Simulation summary

1. alpha-cristobalite germanium oxide, boron-for-germanium substitution, site fraction 1/8: PBE total spin moment per cell 1 μB, largest local magnetic moment (spin contribution) 0.181 μB
2. ThRu<sub>2</sub>B<sub>2</sub> (space group Fddd): r2SCAN+D3(BJ) average DOS within approximately ±0.4 eV of the Fermi level 0.319 states/eV per atom
3. Ba<sub>2</sub>SrHf<sub>3</sub>O<sub>9</sub> (space group Cmmm): r2SCAN electron band mass 0.48 m_0
4. InGaTe<sub>2</sub> (space group R-3m), nickel-for-indium substitution, site fraction 1/7: PBEsol average DOS within approximately ±0.4 eV of the Fermi level 0.323 states/eV per atom
5. Al<sub>2</sub>PAs (space group Pmn2<sub>1</sub>), (110) facet, thickness t = 13.6 Å: PET-OMat-S (machine-learned potential) surface energy σ 0.69 J/m2
6. Sn<sub>3</sub>SiS<sub>8</sub>, nanosheet: optB86b-vdW E<sub>vac</sub> − E<sub>CBM</sub> 5.49 eV
7. Ge<sub>2</sub>PBr (space group Pmn2<sub>1</sub>), nanosheet, 1 ML: rev-vdW-DF2 average nearest-neighbor distance ⟨d<sub>NN</sub>⟩ 2.500 angstrom, distance between the outermost atomic planes 8.607 angstrom, unit cell dimension a 3.757 angstrom, cell parameter along the b axis 4.505 angstrom
8. tetragonal tungsten silicide (space group I4/mmm), (100) facet, thickness t = 8.1 Å: PBE work function Φ 4.98 eV [measured: WSi2 (I4/mmm): work function = 4.62 eV]
9. PbCdSSe (space group R3m), (11-20) facet, thickness t = 10.4 Å: r2SCAN+rVV10 ionization potential (IP) 5.38 eV
10. PbSiGe<sub>2</sub> (space group P-4m2), arsenic-for-germanium substitution, site fraction 1/16: LDA average DOS within approximately ±0.4 eV of the Fermi level 0.147 states/eV per atom
11. BaCaZrTiO6 (space group F-43m): PBEsol enthalpy of formation -3.27 eV atom⁻¹
12. ScInAl<sub>2</sub>N<sub>4</sub> (space group Pm): LDA max. Γ phonon freq. (computed cell) 717.5 cm-1, mixing enthalpy with respect to Pmn21 InAlN<sub>2</sub> and Pmn21 ScAlN<sub>2</sub> 19.96 meV/atom
13. O3-sodium cobalt oxide (space group R-3m), (11-20) facet, thickness t = 8.8 Å: PW91 E<sub>vac</sub> − E<sub>CBM</sub> 3.36 eV
14. GaSb (gallium(III) antimonide), (110) facet, thickness t = 8.8 Å: PBE E<sub>vac</sub> − E<sub>CBM</sub> 4.02 eV [measured: electron affinity = 4.06 eV (single crystal, (110) face, photoelectric threshold minus gap)]
15. Mg<sub>2</sub>GeZnO<sub>4</sub> (space group P2/m): PBE atomic volume 10.8 Å³ per atom
16. CuPt-ordered InGaP<sub>2</sub> (space group R3m): MACE-MPA-0 (machine-learned potential) enthalpy of formation -0.30 eV atom⁻¹
17. Ta<sub>3</sub>CN<sub>2</sub> (space group Pmm2), neutral tantalum-site vacancy (site 3 of 4), 24-atom host supercell, chemical potentials taken from the elemental phases: SevenNet-l3i5 (machine-learned potential) ΔE<sub>f</sub> 4.38 eV
18. Ga2AlN3 (space group P3m1), C substituting for N (site 5 of 6), 5.56% C: PBE (remark: doubtful) total spin moment per cell 0.000 μB, largest local magnetic moment (spin contribution) 0.000 μB
19. α-molybdenum(IV) telluride, nanosheet, layer count 3: PBE ionization potential (IP) 4.78 eV [measured: MoTe2 (P63/mmc): ionisation energy = 4.9 eV ((0001) face, photoemission)]
20. TaPbSe<sub>2</sub> (space group P-6m2), (11-20) facet, thickness t = 7.0 Å: PBE surface energy σ 0.76 J/m2
21. WMoGe<sub>2</sub>Si<sub>2</sub> (space group C2/m), (100) facet, thickness t = 8.1 Å: BLYP (remark: doubtful: it includes the strain energy of another functional's geometry) surface energy σ 1.03 J/m2
22. TaMoSe<sub>4</sub> (space group Cm), nanosheet, 1 ML: PBE+D3(BJ) total DOS at the Fermi energy 0.551 states/eV per atom
23. IrCu (space group R-3m): r2SCAN calculated E<sub>g</sub> 0.00 eV
24. Sn3GeO8 (space group Cmmm), neutral H interstitial, 24-atom cell, from the pure elements: LDA (remark: doubtful: it includes the strain energy of another functional's geometry) ΔE<sub>f</sub> -0.34 eV
25. Mo<sub>3</sub>TeSe<sub>5</sub>, nanosheet: PBEsol enthalpy of formation -0.63 eV atom⁻¹
26. TaSiC<sub>2</sub> (space group P3m1), arsenic-for-carbon substitution (next to 4 Ta), site fraction 1/16: PET-MAD-S 1.6 (machine-learned potential) energy of substitution 2.20 eV
27. rock-salt PbSe (space group Fm-3m), (110) surface, 6.6 Å film: PBE work function Φ 4.40 eV
28. Ti2SeS (space group Imm2), (100) surface, 10.0 Å film: r2SCAN (remark: doubtful: it includes the strain energy of another functional's geometry) surface energy σ 1.45 J/m2
29. BiScTe<sub>3</sub> (space group Cm): PET-MAD-S 1.6+D3(BJ) (machine-learned potential) isotropic shear modulus μ (Hill approximation) 22.53 GPa, Young's modulus E in the Hill approximation 55.80 GPa, Poisson's ratio (Hill) 0.238
30. TaSn<sub>2</sub>S<sub>5</sub>Se, neutral tin on the sulfur site (site 3 of 3) in a sheet, supercell of 36 atoms: r2SCAN (remark: doubtful) work function Φ 5.53 eV
31. TaMo<sub>3</sub>S<sub>8</sub> (space group P-6m2), phosphorus-for-sulfur substitution (site 4 of 4), site fraction 1/24: SevenNet-l3i5 (machine-learned potential) (remark: doubtful: it includes the strain energy of another functional's geometry) energy of substitution 0.91 eV
32. LaNiZnSi (space group Cmmm), (100) facet, thickness t = 6.2 Å: PBE average nearest-neighbor distance ⟨d<sub>NN</sub>⟩ 2.559 angstrom, slab thickness between the outermost nuclei 4.532 angstrom, closest atom–atom distance 2.310 angstrom